{"compound": "WS2/PtTe2 vdW heterojunction", "method": "r2SCAN+rVV10 with HSE06 band edges", "remark": "this method failed a lab check: barrier for holes", "hole barrier from PtTe2 into WS2 [eV]": 1.26}
{"compound": "InOCl/SnS2 vdW heterojunction", "method": "r2SCAN+rVV10 with HSE06 band edges", "remark": "this method failed a lab check: barrier for holes", "hole barrier from SnS2 into InOCl [eV]": 1.32}
{"compound": "LaOCl/ZrS2 vdW heterojunction", "method": "r2SCAN+rVV10 with HSE06 band edges", "remark": "this method failed a lab check: barrier for holes", "hole barrier from ZrS2 into LaOCl [eV]": 1.05}
{"compound": "In2Se3-tet/WTe2 vdW heterojunction", "method": "r2SCAN+rVV10 with HSE06 band edges", "remark": "this method failed a lab check: barrier for holes", "hole barrier from WTe2 into In2Se3-tet [eV]": 0.710}
{"compound": "MgAl2Se4 on Mo0.75W0.25Te2", "method": "r2SCAN+rVV10 with HSE06 band edges", "remark": "this method failed a lab check: barrier for holes", "hole barrier from Mo0.75W0.25Te2 into MgAl2Se4 [eV]": 0.393}
{"compound": "phosphorene/ZrSeS vdW heterojunction", "method": "r2SCAN+rVV10 with HSE06 band edges", "remark": "this method failed a lab check: barrier for holes", "hole barrier from ZrSeS into phosphorene [eV]": -0.772}
{"compound": "WSeTe/PtTe2 vdW heterojunction", "method": "r2SCAN+rVV10 with HSE06 band edges", "remark": "this method failed a lab check: barrier for holes", "hole barrier from PtTe2 into WSeTe [eV]": 0.202}
{"compound": "Cu2WS4/HfS2 vdW heterojunction", "method": "r2SCAN+rVV10 with HSE06 band edges", "remark": "this method failed a lab check: barrier for holes", "hole barrier from HfS2 into Cu2WS4 [eV]": -0.503}
{"compound": "WS2/In2Se3-oct vdW heterojunction", "method": "r2SCAN+rVV10 with HSE06 band edges", "remark": "this method failed a lab check: barrier for holes", "hole barrier from In2Se3-oct into WS2 [eV]": -0.909}
{"compound": "MgI2 on In2Se3-tet", "method": "r2SCAN+rVV10 with HSE06 band edges", "remark": "this method failed a lab check: barrier for holes", "hole barrier from In2Se3-tet into MgI2 [eV]": 1.27}
{"compound": "MoS2/GaS vdW heterojunction", "method": "r2SCAN+rVV10 with HSE06 band edges", "remark": "this method failed a lab check: barrier for holes", "hole barrier from GaS into MoS2 [eV]": -0.578}
{"compound": "MoSSe/MoSeTe vdW heterojunction", "method": "r2SCAN+rVV10 with HSE06 band edges", "remark": "this method failed a lab check: barrier for holes", "hole barrier from MoSeTe into MoSSe [eV]": 0.546}
{"compound": "PtO2/SnSe2 vdW heterojunction", "method": "r2SCAN+rVV10 with HSE06 band edges", "remark": "this method failed a lab check: barrier for holes", "hole barrier from SnSe2 into PtO2 [eV]": 1.57}
{"compound": "Mo0.25W0.75Te2 on MoSTe", "method": "r2SCAN+rVV10 with HSE06 band edges", "remark": "this method failed a lab check: barrier for holes", "hole barrier from MoSTe into Mo0.25W0.75Te2 [eV]": 0.0527}
{"compound": "HfS2 on PtTeS", "method": "r2SCAN+rVV10 with HSE06 band edges", "remark": "this method failed a lab check: barrier for holes", "hole barrier from PtTeS into HfS2 [eV]": 0.391}
{"compound": "MoTe2 on In2Se3-up", "method": "r2SCAN+rVV10 with HSE06 band edges", "remark": "unreliable, as it has next to no gap; this method failed a lab check: barrier for holes", "hole barrier from In2Se3-up into MoTe2 [eV]": -1.29}
{"compound": "SbI3 on In2Se3-oct", "method": "r2SCAN+rVV10 with HSE06 band edges", "remark": "this method failed a lab check: barrier for holes", "hole barrier from In2Se3-oct into SbI3 [eV]": -0.387}
{"compound": "CH/GaS vdW heterojunction", "method": "r2SCAN+rVV10 with HSE06 band edges", "remark": "this method failed a lab check: barrier for holes", "hole barrier from GaS into CH [eV]": -1.46}
{"compound": "WSi2N4/BiITe vdW heterojunction", "method": "r2SCAN+rVV10 with HSE06 band edges", "remark": "this method failed a lab check: barrier for holes", "hole barrier from BiITe into WSi2N4 [eV]": -0.0639}
{"compound": "PtSe2/Mo0.25W0.75S2 vdW heterojunction", "method": "r2SCAN+rVV10 with HSE06 band edges", "remark": "this method failed a lab check: barrier for holes", "hole barrier from Mo0.25W0.75S2 into PtSe2 [eV]": -0.0798}
{"compound": "CH/MoSi2N4 vdW heterojunction", "method": "r2SCAN+rVV10 with HSE06 band edges", "remark": "this method failed a lab check: barrier for holes", "hole barrier from MoSi2N4 into CH [eV]": -0.633}
{"compound": "LaOCl/MoSi2N4 vdW heterojunction", "method": "r2SCAN+rVV10 with HSE06 band edges", "remark": "this method failed a lab check: barrier for holes", "hole barrier from MoSi2N4 into LaOCl [eV]": 2.11}
{"compound": "In2Se3-oct on ZrSe2", "method": "r2SCAN+rVV10 with HSE06 band edges", "remark": "this method failed a lab check: barrier for holes", "hole barrier from ZrSe2 into In2Se3-oct [eV]": 0.870}
{"compound": "Ca(OH)2/PdS2 vdW heterojunction", "method": "r2SCAN+rVV10 with HSE06 band edges", "remark": "this method failed a lab check: barrier for holes", "hole barrier from PdS2 into Ca(OH)2 [eV]": -0.0129}